With DFT (LDA), we obtain for tetragonal iron orthosilicate (Fe2SiO4) in I-42m (on the lattice of Cu2SiO4) a net spin moment of 1.0 μ_B/atom.
With PBE+U, we obtain for K3NaMnCl6 in R-3c (spins ferromagnetic) a net spin moment of 0.5 μ_B/atom.
With SCAN, we obtain for Cr2MnP3 in P-3m1 (on the lattice of Cr2MnAs3) a net spin moment of 1.5 μ_B/atom.
Calculations on monoclinic Fe3CoPt4 in C2/m with DFT-r2SCAN yield a net spin moment of 1.6 μ_B/atom.
With optB88-vdW, we obtain for tetragonal Sr2TiRuO6 in P4/mmm a net spin moment of 0.1 μ_B/atom.
With DFT-PBE, we obtain for orthorhombic Ca2V2O5 in Pbam (+2.4% uniaxial strain along [100]) (remark: not the ground state) a net spin moment of 0.4 μ_B/atom.
Calculations on tetragonal Ca2ZrMnBi4 in P-4m2 with DFT-r2SCAN yield a net spin moment of 0.4 μ_B/atom.
Calculations on tetragonal Pb2TiTaO6 in P4/mmm with DFT (LDA) (remark: doubtful) yield a net spin moment of 0.0 μ_B/atom.
Calculations on monoclinic In2V2O3S3 in C2 (spins alternating (100) planes) with PBE+U yield a net spin moment of 0.0 μ_B/atom.
With WC, we obtain for cubic CrCoCuPb in F-43m (remark: doubtful) a net spin moment of 0.7 μ_B/atom.
Calculations on FeNi in Pm-3m with DFT-PBEsol yield a net spin moment of 1.8 μ_B/atom. Measurements on Fe0.5Ni0.5 (alloy, Fm-3m) find a saturation moment per atom of 1.56 μB (single crystal, 300 K, disordered, volume magnetization).
With DFT-PBE, we obtain for orthorhombic VNbO4 in Cmmm a net spin moment of 0.3 μ_B/atom.
With revTPSS, we obtain for orthorhombic MnFe2Pt in Pmm2 a net spin moment of 2.4 μ_B/atom.
With DFT-HSE06, we obtain for trigonal MnH2O2 in P-3m1 (on the lattice of MgH2O2) a net spin moment of 1.0 μ_B/atom.
Calculations on rhombohedral RhCo in R-3m with LDA (VWN) yield a net spin moment of 0.9 μ_B/atom.
Calculations on VSn3S8 in P2/m (-2.4% uniaxial strain along [010]) with DFT-PBEsol yield a net spin moment of 0.1 μ_B/atom.
With DFT-PBE, we obtain for tetragonal barium iron niobate (Ba2FeNbO6) in P4/mmm (+3% biaxial strain in the (001) plane) a net spin moment of 0.4 μ_B/atom.
Calculations on trigonal FeNi2O3 in P-3m1 (-0.8% biaxial strain in the (10-10) plane) with DFT-PBEsol (remark: not the ground state) yield a net spin moment of 1.1 μ_B/atom.
With DFT-r2SCAN, we obtain for rhombohedral V3Mn3O8 in R-3m a net spin moment of 1.4 μ_B/atom.
With DFT-r2SCAN, we obtain for monoclinic SrV2GeO6 in Cc a net spin moment of 0.4 μ_B/atom.
Calculations on orthorhombic HfTi2VO8 in Cmm2 with DFT-PBE yield a net spin moment of 0.1 μ_B/atom.
With DFT-PBE, we obtain for orthorhombic La3Ni8Si6 in Fmmm a net spin moment of 0.0 μ_B/atom.
Calculations on tetragonal GdCuSb2 in P4/nmm (-0.5% biaxial strain in the (100) plane) with DFT-PBE yield a net spin moment of 1.7 μ_B/atom.
With TPSS, we obtain for tetragonal vanadium dioxide (VO2) in P42/mnm (on the lattice of SnO2) a net spin moment of 0.3 μ_B/atom.
Calculations on orthorhombic ZrVH3 in Cmcm with DFT-PBE yield a net spin moment of 0.1 μ_B/atom.
Calculations on orthorhombic TiCrO4 in Pmn21 (+0.75% shear strain between [010] and [001]) with DFT-r2SCAN yield a net spin moment of 0.3 μ_B/atom.
Calculations on orthorhombic LiLaVAs2 in Pmmm (+3.6% biaxial strain in the (100) plane) with DFT-PBEsol yield a net spin moment of 0.4 μ_B/atom.
With DFT (LDA), we obtain for rhombohedral Mn2Co4SiSb in R-3m a net spin moment of 1.2 μ_B/atom.
Calculations on orthorhombic CrVSe4 in Imma (at 2 GPa) with DFT-HSE06 yield a net spin moment of 0.6 μ_B/atom.
Calculations on WCrO4 in Immm (+1.5% shear strain between [001] and [010]) with DFT (LDA) yield a net spin moment of 0.0 μ_B/atom.
With DFT-PBEsol, we obtain for calcite-type manganese carbonate (+2% biaxial strain in the (10-10) plane) a net spin moment of 0.0 μ_B/atom.
With WC, we obtain for orthorhombic Zr2Ti2CrN5 in Immm a net spin moment of 0.3 μ_B/atom.